reactant complex of the gas-phase silylation MoH2Cp2 + Si2Cl6 → MoH(SiCl3)Cp2 + SiHCl3, singlet state by ωB97M-V//ωB97X-D3(BJ) (remark: not checked against measurements) → relative enthalpy ΔH at 298 K (isolated reactants taken as zero) -24.1 kJ mol⁻¹
oxygen vacancy in amorphous Ga–Zn–O (Ga:Zn = 5:1), per-site values, averaged by DD-PBE0 + transition-state theory with r2SCAN prefactors (remark: a learned potential made the glass; not checked against measurements; leaves out hops that are too fast for the theory, which lowers the mean) → log10 vacancy hopping rate [s⁻¹], lowest-Ea jump, charge +2, 100 °C 3.2
amorphous In-Ga mixed oxide with a molar In-to-Ga ratio of 2:1, O atom (neighbours Ga at 1.93 Å (which has 5 O), In at 2.08 Å (5 O), Ga at 2.21 Å (4 O), In at 2.40 Å (6 O); 3.01 Å from the defect) at interstitial H (charge -1; as H on metal; nearest metals Ga at 1.6 Å, In at 2.1 Å, Ga at 3.0 Å, Ga at 3.1 Å and Ga at 3.4 Å) by LAK on r2SCAN geometries (remark: such values missed their lab check; a learned potential made the glass; usually not the lowest form at this charge; the sign means little, as η is near 1) → C_Q(¹⁷O) -2.40 MHz, EFG asymmetry parameter η 0.92
α-quartz germanium dioxide, complex formed by an Y substitutional on Ge and a N substitutional on O, charge +1, spin 1/2, about C1 symmetry, nucleus: O with 1 Ge at 1.70 Å and 1 Y at 2.05 Å, 3.3 Å from the atom with the most spin by HSE06 (remark: a lower, rearranged state exists) → isotropic hyperfine parameter a for ¹⁷O -0.84 MHz, anisotropic ¹⁷O hyperfine coupling constant b (A∥ = a + 2b) -1.60 MHz, ¹⁷O NQCC -5.90 MHz, EFG asymmetry parameter η 0.07, N↑ − N↓ in the atom's Voronoi cell 0.009 electrons, l = 1 component of the spin population in the atom's PAW sphere 0.007 electrons
monoclinic ZrO2 in P21/c, Al on Zr's site next to Si on Zr's site, charge 0, spin 1/2, about C1 symmetry, nucleus: Zr with 7 O at 2.04 to 2.36 Å, 2.16 Å from the atom with the most spin by HSE06 (remark: a lower, rearranged state exists; the isotropic part is numerically unsure by about 3 MHz; the isotropic part lacks core polarization) → ⁹¹Zr hyperfine interaction tensor eigenvalue closest to zero 7.39 MHz, ⁹¹Zr hyperfine interaction tensor eigenvalue of second-largest magnitude 8.38 MHz, largest-magnitude principal value of the ⁹¹Zr hyperfine tensor 9.09 MHz
amorphous In-Zn mixed oxide with a molar In-to-Zn ratio of 1:2, In atom (with a share of the trapped electrons; neighbours O at 2.13, 2.18, 2.26 and 2.29 Å; nearest metal In at 3.02 Å; 2.2 Å from the defect) at an O vacancy holding one H (charge -1; as H on metal; the missing O was bonded to 3 In and 1 Zn; nearest metals In at 2.2 Å, In at 2.2 Å, Zn at 2.3 Å, In at 2.3 Å and In at 3.1 Å) by LAK ΔSCF on r2SCAN geometries (remark: not checked against measurements; a learned potential made the glass; it may ionize in a larger cell; metals trap two of the electrons, and in HSE06 such forms are almost never as stable as charge +1; without the cell's charged background, about 0.2 eV higher per unit of positive charge) → XPS chemical shift ΔEb of the In 3d level relative to its mean in the defect-free film -0.74 eV
otherwise clean Ge(001)-2×1 with one Ga atom at the other end of the first atom's dimer, reaction H* + H* → H2(g) (recombinative desorption) at neighbouring atoms of two dimers in one row (Ge-H and Ge-H), cell cross-section 2.56 nm² parallel to the surface by r2SCAN+rVV10 (remark: not checked against measurements) → ΔE_rxn (separated products) 1.21 eV, reaction energy, final state = products on the surface before desorption 1.34 eV
gaseous Mn(OAc)2, name: bis(acetato)manganese by G0W0@ωB97X-D3(BJ)//ωB97X-D3(BJ) (remark: not checked against measurements) → electron binding energy of occupied level 1, numbered downward from the highest with degenerate levels taken together 10.0 eV, electron binding energy of occupied level 2, numbered downward from the highest with degenerate levels taken together 11.0 eV, electron binding energy of occupied level 3, numbered downward from the highest with degenerate levels taken together 11.3 eV, electron binding energy of occupied level 4, numbered downward from the highest with degenerate levels taken together 11.3 eV, electron binding energy of occupied level 5, numbered downward from the highest with degenerate levels taken together 11.6 eV, electron binding energy of occupied level 6, numbered downward from the highest with degenerate levels taken together 11.6 eV
the reaction CHC(CF3)O* → CC(CF3)O* + H* on Ir(100) by optB88-vdW//rev-vdW-DF2 (remark: the same calculation in rev-vdW-DF2 missed its lab check) → ETS − EIS, with the adsorbed reactant as initial state 1.02 eV
InP(110), clean surface, band of the rock of CH3 bonded to Si (mixed with the antisymmetric Si-C stretch of CH3 bonded to Si; the 4th highest in wavenumber of 4 such; 2 modes per cell) at the reacting site after the step SiMe3(NMe2) → SiMe3* + NMe2*, cell covering 1.5 square nanometres by PBEsol (remark: the product may have lower forms) → harmonic vibrational frequency (intensity-weighted average) 677 1/cm
SiCl4 adsorbed on the Ni/Si-terminated (111) surface of NiSi at an acetylacetonate precoverage of 1.9 nm⁻², 1.54 nm² cell, acac: acetylacetonate by rev-vdW-DF2 → total net Bader charge summed over the adsorbate atoms -0.02 e, change in surface work function after adsorption 0.10 eV, highest harmonic vibrational frequency of the adsorbate 591 1/cm
a 4-atom Zn cluster on bare rutile TiO2(110), lowest form found, unreacted with the surface by PBEsol (remark: the same calculation in r2SCAN+rVV10 missed its lab check; depends on the slab's thickness; the flat form isn't level) → cluster binding energy per atom vs. separated adatoms on the surface (positive = bound) 0.71 eV, E_detach (one atom to an isolated adatom) 0.69 eV, energy per atom above the bulk-metal reference 0.62 eV, average energy per atom needed to remove all atoms of the cluster from the surface to vacuum as free atoms 0.96 eV, dissociation energy into adsorbed 2-atom and 2-atom clusters 0.71 eV
an interstitial O2 molecule in amorphous In-Ga oxide (In:Ga = 3:1), mean over sites beside voids, Fermi level at the conduction band minimum, against O2 gas by HISS (remark: a learned potential made the glass; not checked against measurements, and a related check on crystals missed; without dispersion) → defect formation energy E^f[X^q] for q = 0 1.43 eV, defect formation energy E^f[X^q] for q = -1 0.31 eV, defect formation energy E^f[X^q] for q = -2 -0.26 eV
a-InGaZnO4 with 6.9 surface OH sites per nm², band of the symmetric C-H stretch of CH3 bonded to C (2 modes per cell) at the reacting site after the step O-AlMe(OiPr)* + H2O → O-Al(OH)(OiPr)* + CH4 (earlier: AlMe2(OiPr) monomer binds at O-H and loses Me as CH4), cell covering 1.2 square nanometres by r2SCAN+rVV10 (remark: such values missed their lab check in r2SCAN+rVV10; one small patch, and a learned potential made the glass; the product may have lower forms) → lowest harmonic frequency in the band 2997 1/cm, highest harmonic frequency in the band 3019 1/cm, harmonic wavenumber for polarization perpendicular to the surface 3018 1/cm, harmonic IR band position for light polarized parallel to the surface 3003 1/cm
C-type yttrium oxide, Fe substitutional on Y, charge 0, spin 5/2, on the Y site with 6 O at a mean 2.28 Å, about S6 symmetry, nucleus: Fe with 6 O at 2.12 to 2.13 Å, part of the defect and with the most spin by DD-PBE0 on HSE06 geometries → N↑ − N↓ in the atom's Voronoi cell 4.343 electrons
hydroxylated α-cristobalite SiO2(101) (single silanols, 4.9 OH/nm²), band of the antisymmetric C-H stretch of CH2 bonded to C and Zn (mixed with the antisymmetric C-H stretch of CH3 bonded to C; one mode per cell) at the reacting site after the step Hf-O-H* + ZnEt2 → Hf-O-ZnEt* + C2H6 (earlier: HfCl4 binds at O-H and loses Cl as HCl, then H2O replaces the grafted group's Cl with OH, releasing HCl (three times)), cell covering 1.6 square nanometres by r2SCAN+rVV10 (remark: such values missed their lab check in r2SCAN+rVV10; the product may have lower forms) → harmonic wavenumber 3055 1/cm, anharmonic wavenumber estimated from a Morse potential 2921 1/cm, ν̃_harm with H replaced by ²H 2257 1/cm
β-Si3N4(0001) with 6.0 NH2 and 6.0 NH per nm², reaction Ga-N-H* + TiCl4 → Ga-N-TiCl3* + HCl (next cycle's ligand exchange; following N-H* + GaMe3 → N-GaMe2* + CH4 and then N-GaMe2* + NH3 → N-GaMe(NH2)* + CH4 and then N-GaMe(NH2)* + NH3 → N-Ga(NH2)2* + CH4; the grafted Ga is bonded to one N and one NH2 of the surface), 1.50 nm² cell by HSE06-D3(BJ)//r2SCAN+rVV10 (remark: r2SCAN+rVV10 missed its lab check on barriers; a higher saddle may lie on the way; the path ends above the lowest product, and the step's own rise may be far lower) → overall energy barrier including desorption (largest rise from any state to a subsequent one) 1.86 eV
adsorbate-free amorphous Al2O3, ligand transfer O* + COF2 → O-COF* + F*, which hands F to a top Al atom (originally bonded to 3 O), simulation cell with a 1.11 nm² cross-section parallel to the surface by r2SCAN+rVV10 (remark: one patch of a glass that a learned potential made) → zero-point vibrational energy correction to the adsorption energy before reaction 0.06 eV, reaction ZPE change, ΔZPE_rxn (product minus separated reactants) 0.05 eV
magnesium oxide in No. 225, complex formed by a N substitutional on O and a Li substitutional on Mg, 0 charge state, total spin 1, close to C2v by DD-PBE0 on HSE06 geometries → total lithium spin population 0.02 electrons, total magnesium spin population 0.06 electrons, total nitrogen spin population 1.62 electrons, total oxygen spin population 0.30 electrons
wurtzite aluminum nitride in No. 186, complex formed by a Zn substitutional on Al and a Zn substitutional on Al, charge 0, spin 1, about Cs symmetry, nucleus: N with 3 Al at 1.85 to 1.89 Å and 1 Zn at 1.97 Å, 3.24 Å from the atom with the most spin, mean of 2 alike by DD-PBE0 on HSE06 geometries (remark: sensitive to the k-mesh) → ¹⁴N Fermi contact hyperfine constant 1.51 MHz, ¹⁴N anisotropic hyperfine constant b (A∥ = a + 2b) 1.67 MHz, CQ(¹⁴N) 0.96 MHz, N↑ − N↓ in the atom's Voronoi cell 0.061 electrons
single interstitial Mo atom in a-Na2Si2O5, in the 0 charge state, mean over the most stable site of each cell by HSE06 on r2SCAN geometries (remark: not checked against measurements; a learned potential made the glass) → E_sol (ref. free Mo atom) -1.60 eV
solid Co(C10H16)(C5Me5) (C10H16 has SMILES CC1=C(C)C(C)C(C)=C1C), molecular crystal, space group Pbca, 8 formula units per primitive cell, hypothetical packing copied from the Rh analogue by r2SCAN+rVV10//rev-vdW-DF2 (remark: the same calculation in rev-vdW-DF2 missed its lab check on differences between like compounds) → E_sub (no ZPE or thermal corrections) 110.6 kJ mol⁻¹, ΔH_sub(298 K) estimated as ΔE_static − 2RT 105.7 kJ mol⁻¹
an extra Pd atom in amorphous Ru46W28N26, relaxed from the largest voids, mean over sites by r2SCAN (remark: a learned potential made the glass) → net Bader charge on Pd at the saddle point of the lowest-barrier jump -0.20 e, Bader volume of Pd at the saddle point of the lowest-barrier hop 16.9 Å^3, Pd magnetic moment at the saddle point of the easiest hop 0 μB, d_min(Pd–X), X = any atom, at the lowest-energy-barrier saddle point 2.35 angstrom
reaction RuO(dmpd)* → RuO* + dmpd* on Ru(0001), dmpd: 2,4-dimethylpentadienyl by harmonic transition-state theory on optB88-vdW//rev-vdW-DF2 (remark: the same calculation in rev-vdW-DF2 missed its lab check on barriers; close to its periodic image, so may depend on the cell's size; the barrier may be far too high, as the path may not begin at the reactant's lowest pose; the saddle is mainly another motion than the bond's breaking) → log10 k_fwd (s⁻¹) at 200 °C 3.6, log10 k_fwd (s⁻¹) at 300 °C 5.2, log10 k_fwd (s⁻¹) at 400 °C 6.3, lg(k_rev/s⁻¹) at 300 °C, site-normalised, unit coverages 4.7
4H-silicon carbide in No. 186, complex formed by a Mg substitutional on Si and an As substitutional on Si, S = 1 defect in 4H, Q = +1, occupying Si_h and Si_k, ~Cs symmetry by DD-PBE0 on HSE06 geometries (remark: such values missed their lab check; not corrected for spin contamination) → DSS 1563 MHz, absolute value of the rhombic ZFS parameter E (spin-spin part) 175 MHz
niobium phosphide in No. 109, freestanding NW (wire axis ∥ [100], D = 1.71 nm), 48 atoms per unit cell, composition Nb24P24 by RPBE on rescaled r2SCAN geometries (remark: this method missed its lab check on elements' work functions) → Φ 4.01 eV
bare Al(111), surface Al atom (bonded to 9 Al, and to Al of the adsorbate; level with the adsorbate-free surface's top heavy atom; one of 2 alike) beside the adsorbed product of the step AlHMe2 → AlMe2* + H*, coverage 0.91 per nm² by r2SCAN+rVV10 (remark: the product may have lower forms) → shortest Al–Al bond length 2.76 angstrom, longest Al–Al bond length 2.90 angstrom, d(Al–Al) to the adsorbate 2.71 angstrom
fluorosilicate glass (SiOF) with 7 atomic percent fluorine (model composition Si36F8O68), reaction Si-O + HBr → Si-Br + H-O of one molecule with one Si-O bond, single typical site: bond length 1.62 Å, Si under attack with 4 O neighbors, departing O with 2 Si neighbors and a bond angle of 150° by PBE0-D3(BJ) on r2SCAN+rVV10 geometries (remark: the same calculation in r2SCAN+rVV10 missed its lab check on reaction energies; the glass is a bond-switching model) → reaction energy ΔE referenced to the isolated molecule and the bare glass, negative if favorable 1.05 eV
HfZrO4 in Pc, Pt on Hf's site, polar orthorhombic phase, Hf and Zr in alternate (001) planes, charge +1, spin 1/2, about C1 symmetry, nucleus: Zr with 7 O at 2.01 to 2.38 Å, 2.38 Å from the atom with the most spin by HSE06 (remark: hardly checked against measurements for such a metal; the isotropic part lacks core polarization) → ⁹¹Zr anisotropic hyperfine coupling constant b (A∥ = a + 2b) 0.29 MHz
monoclinic gallium oxide, complex formed by a Zn substitutional on Ga and a S substitutional on O, charge +3, at a 6-fold site of Ga and a 4-fold site of O, C1 but nearly Cs symmetry, local vibrational mode: the 2nd highest of 2, an asymmetric O-S-O stretch by r2SCAN (remark: its lab check passed, but had no case like this) → Δω_harm (³²S → ³⁴S, defect S atom) -8.6 1/cm
hafnium oxide in No. 29, complex formed by an Y substitutional on Hf and a C substitutional on O, q = 0, S = 1/2, 4-fold coordinated O site with a mean Hf–O distance of 2.18 Å, approximate C1 symmetry by PBEsol on HSE06 geometries (remark: the electron may be partly the host's own) → total carbon spin population 0.60 electrons, total hafnium spin population 0.10 electrons, total oxygen spin population 0.27 electrons, total yttrium spin population 0.03 electrons
CH3CH(CH3)NCH adsorbed on Al-terminated NiAl(100) by RPBE//rev-vdW-DF2 (remark: the same calculation in rev-vdW-DF2 missed its lab check) → formation energy relative to CH4(g), NH3(g) and H2(g) 3.24 eV